Computed values

With r2SCAN+rVV10, we obtain for the (10-1) surface of Nb2Se2S (space group P21/m) a surface energy of 0.38 J/m².

With DFT-r2SCAN, we obtain for a (10-1)-oriented As4In2O16Sr3 surface (space group #14) (remark: perhaps lowered by a distortion) a surface energy of 0.96 J/m².

Calculations on a (111)-oriented CCo2GeLa surface (space group #63) with DFT-r2SCAN yield a surface energy of 1.56 J/m².

Calculations on the (11-1) surface of Rh16Pt7Cu (space group Cm) with DFT-r2SCAN yield a surface energy of 2.45 J/m².

With DFT-r2SCAN, we obtain for the (001) surface of TlAg4Se3 (space group P4/mmm) a surface energy of 0.17 J/m².

Calculations on a (01-12)-oriented InPb6Te8 surface (space group #148) with r2SCAN+rVV10 yield a surface energy of 0.29 J/m².

Calculations on a (001)-oriented C3Sc2Ta2 surface (space group #12) with DFT-r2SCAN yield a surface energy of 2.29 J/m².

With DFT-r2SCAN, we obtain for a (110)-oriented kesterite Cu2Se4SnZn surface a surface energy of 0.47 J/m².

With DFT-r2SCAN, we obtain for a (10-14)-oriented dolomite-type B2MgO6Sn surface a surface energy of 1.06 J/m².

Calculations on the (100) surface of SrZr3N4 (space group Pm-3m) with r2SCAN+rVV10 yield a surface energy of 0.94 J/m².

With DFT-r2SCAN, we obtain for the (0001) surface of Ti3C2P (space group P63/mmc) a surface energy of 1.89 J/m².

With DFT-r2SCAN, we obtain for a (131)-oriented Cu6Th5 surface (space group #65) a surface energy of 1.23 J/m².